| Formula | Symmetry | System | Method | Remark | Result |
|---|---|---|---|---|---|
| missing O atom with 2 H atoms added, near the boundary of amorphous Al$_2$O$_3$ on amorphous SiO$_2$ | - | 0.5 Å into the a-SiO$_2$ from interface 1 | HISS | one site in one model; not checked against measurements | total energy gain from adding 2 free H atoms, charge state 0 throughout 5.09 eV; total energy gain from adding 2 free H atoms, with the Fermi level at the bottom of the conduction band of amorphous Al$_2$O$_3$ 6.37 eV |
| TiAlN$_2$ | No. 141 | P bound to the Ti vacancy, P with 3 NN N, one host atom moved: Al_Al → Al_Ti | DFT (r2SCAN) | - | P Bader charge 1.98 e; P Bader volume 7.6 Å^3 |